DFT results

I4/mmm K2MgH4(001) on F-43m InP(110) / r²SCAN+rVV10 with HSE06 band edges / valence band lineup (K2MgH4 measured from InP) -1.60 eV / conduction band lineup (K2MgH4 measured from InP) 1.62 eV
NiAl (110) in contact with ZrO2 (101) (tetragonal zirconia structure) / r²SCAN+rVV10 with HSE06 band edges / n-type Schottky barrier 1.55 eV
NdN (100) covered by PbS (100) / r²SCAN+rVV10 with HSE06 band edges (remark: 4f levels left out) / valence band lineup (PbS measured from NdN) 0.0882 eV / conduction band lineup (PbS measured from NdN) 0.0363 eV
Mo3B2 (100) on a MnO (100) substrate / r²SCAN+rVV10 (remark: this method failed a lab check: work of separation) / ideal work of separation 2.97 J m-2
Rh (111) on a Tl (0001) substrate / r²SCAN+rVV10 / ideal work of separation 2.56 J m-2 / shortest interatomic distance across the interface 2.68 Å / Φ(Rh) − Φ(Tl) 1.59 eV
Y3CrC3 (Cmcm) / r²SCAN / energy released on reaction with solid magnesium 0.02 eV per Mg atom / first-step mass gain due to Mg uptake 18.2 %
CoMn–amorphous ZrO2 interface / r²SCAN with HSE06 band edges (remark: a learned potential made the glass; doubtful) / p-type Schottky barrier 3.65 eV
TiN (100) on a TaMoN (001) substrate / r²SCAN+rVV10 / ideal work of separation 3.59 J m-2 / shortest interatomic distance across the interface 2.12 Å / Φ(TiN) − Φ(TaMoN) 0.200 eV